rev-vdW-DF2 predicts that 1T-hafnium(IV) telluride (space group P3̄m1) (+0.8% [112̄0] uniaxial strain) has a DOS near E_F (about ±0.2 eV) of 0.287 states/eV per atom, a mean carrier speed at the Fermi energy of 4.477 10⁵ m/s, a strain energy of 0.349 meV/atom and a uniaxial stress (tension positive) of 0.536 GPa.
r²SCAN gives Ta2NbMo6 (space group C2/m) a DOS near E_F (about ±0.2 eV) of 0.468 states/eV per atom.
TM gives the palladium telluride Pd₂Te₃ (space group R3̄m) a DOS near E_F (about ±0.2 eV) of 0.376 states/eV per atom.
PBEsol predicts that the Ti-Rh-Co compound Ti₄RhCo₃ (space group P4/mmm) (at the lattice parameters of Sc₄RhCo₃) has a DOS near E_F (about ±0.2 eV) of 1.200 states/eV per atom, a spin polarisation near the Fermi level of 26.19 % and a largest local spin magnetic moment μ_spin of 1.110 μB.